Simulation summary

Within GGA-PBEsol, Lu3AlO6 in Cm, monoclinic is found to have a formation energy from the elements of -3.3 eV atom⁻¹.
Within GGA-PBEsol, B2 CoFe in Pm-3m, cubic (remark: doubtful: it includes the strain energy of another functional's geometry) is found to have a formation energy from the elements of 0.0 eV atom⁻¹.
Within GGA-PBEsol, TiTaCN in R3m, rhombohedral is found to have a formation energy from the elements of -1.2 eV atom⁻¹.
AuCuIn in Cmcm, orthorhombic was studied in PBE+D3(BJ) (remark: doubtful: it includes the strain energy of another functional's geometry), where its formation energy from the elements equals -0.1 eV atom⁻¹.
Within MACE-MPA-0 (machine-learned potential), Pb4S2SeTe in P2/m, monoclinic is found to have a formation energy from the elements of -0.5 eV atom⁻¹.
V2CN in P4/mmm, tetragonal was studied in GGA-PBEsol (remark: doubtful: it includes the strain energy of another functional's geometry), where its formation energy from the elements equals -0.9 eV atom⁻¹.
MgHg3ZnTe5 in Imm2 was studied in GGA-PBE (remark: doubtful: it includes the strain energy of another functional's geometry), where its formation energy from the elements equals -0.3 eV atom⁻¹.
Within GGA-PBE, Ga3Al2As3Sb2 in I-4m2, tetragonal is found to have a formation energy from the elements of -0.3 eV atom⁻¹.